First-principles data

clean copper (111) surface, ordered monolayer of the carboxylic acid C13H23F3O2 (R-COOH → RCOO* + ½ H2, R = 12,12,12-trifluorododecyl), 4.55 molecules per nm², 1 per cell
functional: rev-vdW-DF2
remark: this kind of calculation missed its lab check; such changes were mostly too negative
ΔWF upon coating: 0.29 eV